[scalar-relativistic LDA] an isolated pair of neutral Be and Sb atoms, lowest electronic state found, head-on collision, by centre-of-mass energy (remark: not checked against measurements): minimum internuclear distance at a collision energy of 1000 eV = 0.3711 Å, minimum internuclear distance at a collision energy of 3000 eV = 0.2315 Å
[HSE06 ΔSCF] HfSiO4 layer on the (001) surface of silicon, O atom (bonded to 1 Si at 1.62 Å and 1 Hf at 1.97 Å with an angle of 136°; 7.4 Å into the amorphous HfSiO4 from the interface) in a stack (remark: atoms' shifts narrowly missed their lab check; one small model of the interface): O 1s binding energy shift relative to the average inside the amorphous HfSiO4 = 0.10 eV
[harmonic transition-state theory on r²SCAN+rVV10//rev-vdW-DF2] CH3OH* → CH3* + OH* on Si-terminated TaSi2(10-12) (remark: the same calculation in rev-vdW-DF2 missed its lab check on barriers; a structure isn't fully relaxed; a lower path, on which other bonds change too, may exist): log10 k_fwd (s⁻¹) at 200 °C = 4.1, log10 k_fwd (s⁻¹) at 300 °C = 5.8, log10 k_fwd (s⁻¹) at 400 °C = 7.1, log10(k_rev/s⁻¹) at 300 °C, per site at unit coverages = -11.2, log₁₀ of the surface reaction probability per collision from the gas phase at 300 °C = -5.1
[HSE06 on r²SCAN geometries] amorphous In-Ga-Zn oxide (In:Ga:Zn = 4:2:3), Zn atom (bonded to 4 O; 3.10 Å from the defect) at an O vacancy holding one H (charge -1; as H on metal; the missing O was bonded to 1 In, 1 Ga and 2 Zn; nearest metals Zn at 1.6 Å, In at 2.0 Å, In at 2.2 Å, Zn at 2.3 Å and Ga at 3.0 Å) (remark: such values missed their lab check; a learned potential made the glass; it may ionize in a larger cell; metals trap two of the electrons, and in HSE06 such forms are almost never as stable as charge +1): ⁶⁷Zn quadrupole coupling constant (C_Q) = 15.9 MHz
[optB88-vdW//rev-vdW-DF2] H-transfer step from adsorbed CH2CHCH2 to the Rh(111) surface, CH2CHCH2* → CH2CHCH* + H* (remark: the same calculation in rev-vdW-DF2 missed its lab check): E_TS − E_IS, with the adsorbed reactant as initial state = 0.66 eV
[r²SCAN+rVV10] polar orthorhombic (Pca21) ZrO2 with Al on 6.25% of the cation sites and compensating vacancies on 1.56% of the O sites, (001) film, in-plane biaxial strain -1%, a single quasi-random Zr30Al2O63 configuration, best (lowest) unconstrained path found for reversing P in 32 f.u.: cell volume per cation at the saddle point = 33.26 Å^3, calculated band-gap energy (at the transition state) = 4.08 eV
[HSE] α-Al2O3, Ni interstitial defect, in the lowest-energy configuration along its migration path (remark: not checked against measurements): P_min (q = 0), lowest principal value of the elastic dipole tensor P_ij (P > 0 for expansion) = 15.8 eV, median of the three elastic dipole tensor eigenvalues for the defect with charge 0 (positive when the crystal tends to expand) = 17.8 eV, maximum eigenvalue of the elastic dipole tensor P_ij for q = 0 (positive = expansive) = 23.7 eV
[r²SCAN-D4//ωB97X-D3(BJ)] gas-phase ion-pair formation e⁻ + SiF(NMe2) → Si(NMe2)⁺ + F⁻ + e⁻ (remark: not checked against measurements): 0 K thermochemical limit for the reaction = 9.51 eV
[GGA-PBEsol] clean Si(111)-2×2 with adatoms, band of the antisymmetric deformation of CH3 bonded to Si (2 modes per cell) at the reacting site after the step SiH3CH3(g) → SiH2CH3* + H* (at an adatom and the nearest rest atom (bare Si and bare Si)), simulation cell of 1.5 nm² (remark: the product may have lower forms): intensity-weighted band centre (harmonic) = 1373 1/cm
[r²SCAN+rVV10] Co(0001) precovered with one monolayer of H in threefold fcc hollows, reaction SiMe3(NMe2) → C5H14NSi* + H* (by C-H scission; SiMe3(NMe2) = (dimethylamino)trimethylsilane), supercell area of 0.84 nm² (remark: not checked against measurements; its electronic state is in doubt): ΔE, separated reactants → adsorbed products, annealed surface = 1.06 eV
[GGA-PBEsol] cubic Ir in Fm-3m, cubic, pure shear stress on the (110) plane in the [001] direction (remark: the same calculation in r2SCAN missed its lab check; in r2SCAN an instability sets in before the peak): theoretical strength in shear τ_th (first local maximum of the Cauchy stress) = 42.2 GPa
[scalar-relativistic ωB97M-V] Li–Be pair (neutral atoms, isolated), lowest state identified, atoms colliding head-on, vs. initial relative kinetic energy (remark: not checked against measurements): minimum internuclear distance at a collision energy of 1000 eV = 0.1049 Å
[scalar-relativistic Hartree-Fock] Y–Bi pair (neutral atoms, isolated), lowest state identified, atoms colliding head-on, vs. initial relative kinetic energy (remark: not checked against measurements): minimum internuclear distance at a collision energy of 1000 eV = 0.743 Å, minimum internuclear distance at a collision energy of 3000 eV = 0.538 Å
[r²SCAN+rVV10] bare (110) face of tungsten, reaction HfCpCl3 → Hf(C5H5)Cl2* + Cl* (HfCpCl3 = trichloro(cyclopentadienyl)hafnium) at a full inhibitor layer of butanethiol (bound by BuSH → C4H9* + S* + ½ H2; 2.7 per nm²), less one molecule per cell,, supercell area of 1.48 nm²: reacting Hf-Cl distance at the transition state = 3.43 Å, reacting Hf-W distance at the transition state = 2.82 Å, reacting Cl-W distance at the transition state = 2.51 Å
[ωB97M-V/SMD//B3LYP-D4] aqueous reaction Si(NHSiH3)F2-NHSiH3 + OH⁻ (Si–N scission, SiN_x cluster model), 3 added explicit waters, c(etchant) = 1 mol/L, along the associative path (remark: this method missed its lab check): electronic energy of the product complex relative to the isolated reactants = -156.2 kJ mol⁻¹
[scalar-relativistic LDA] F–Kr pair (neutral atoms, isolated), lowest electronic state found, relative to the separated-atom limit (remark: not checked against measurements): pair interaction energy at an interatomic distance of 0.45 Å = 906.7 eV, pair interaction energy at an interatomic distance of 0.5 Å = 673.6 eV, pair interaction energy at an interatomic distance of 0.6 Å = 392.5 eV, pair interaction energy at an interatomic distance of 0.7 Å = 232.0 eV, pair interaction energy at an interatomic distance of 0.8 Å = 135.5 eV, pair interaction energy at an interatomic distance of 0.9 Å = 79.30 eV
[rev-vdW-DF2] Cu(dmap)2 adsorbed on Al-terminated θ-CuAl2(001) precovered with 15.9 Al per nm², 1.83 nm² cell, dmap: 1-dimethylamino-2-propoxide (remark: this method missed its lab check on clean surfaces; an adsorbed state may be short-lived): E_ad (negative = bound) = -4.32 eV, ΔE_ads relative to the clean surface (positive = weaker adsorption) = 0.27 eV
[r²SCAN-D4/SMD//B3LYP-D4 with 12 explicit outer waters] aqueous-phase deprotonation step [Y(OH)3(H2O)4] → [Y(OH)4(H2O)2]⁻ + H2O + H⁺ (remark: the same calculation in ωB97M-V/SMD missed its lab check; the method's mean absolute error on like measurements is 2.6 log units): −log K_a at 25 °C = 10.2
[ωB97M-V without VV10//ωB97X-D3(BJ)] gaseous ZrCp2Me2, name: bis(cyclopentadienyl)dimethylzirconium: dipole moment = 2.05 D
[BEEF-vdW on rescaled rev-vdW-DF2 geometries] subsurface N interstitial in Pt(111), weakest-bound N at 4.2 atoms/nm² (2/cell), most stable site at 2.15–4.3 Å depth, others still adsorbed (remark: the same calculation in rev-vdW-DF2 missed its lab check on pure metals; reference state: metastable, as a structure with two adatoms bonded lies lower): energy relative to the adsorbed state N* = 1.01 eV
[scalar-relativistic ωB97M-V] H–P pair (neutral atoms, isolated), lowest electronic state found, relative to the separated-atom limit (remark: not checked against measurements): pair interaction energy at an interatomic distance of 1.2 Å = -2.545 eV
[rev-vdW-DF2] I atom transfer from adsorbed MoOI2 to the Si-terminated (112) surface of tetragonal MoSi2, leaving MoOI* (remark: this method missed its lab check; the surface itself rearranges; no saddle, as the path falls straight to the products; the top lies below the separated reactants or products): barrier along the proposed path, relative to the adsorbed reactant = -0.08 eV
[r²SCAN] zinc-blende GaP, Ga-site vacancy next to an O dopant on a P site, most stable geometry for each charge state (remark: not checked against measurements): P_min (q = -1, E_F at VBM), lowest principal value of the elastic dipole tensor P_ij (P > 0 for expansion) = -19.5 eV, second-largest principal value of the elastic dipole tensor P_ij at q = -1 with the Fermi level at the valence band edge (positive sign for expansion) = -13.6 eV, largest elastic dipole eigenvalue at charge -1, Fermi energy at the valence-band maximum (positive if the lattice expands) = -5.0 eV
[r²SCAN+rVV10] SiO2 (amorphous, surface OH: 4.1 nm⁻²), band of the antisymmetric Mo-Cl stretch of Cl bonded to Mo (mixed with the skeletal bend at Mo bonded to four Cl and two O; skeletal bend at Si bonded to four O; 2 modes per cell) at the reacting site before the step O-H* + O-MoCl4* → (O)2MoCl3* + HCl (earlier: MoCl5 binds at O-H and loses Cl as HCl), simulation cell of 1.5 nm² (remark: one small patch, and a learned potential made the glass): average bond length for the stretching mode = 2.350 Å, longitudinal interatomic force constant (Cartesian IFC) of the bond = 7.9 eV/Å²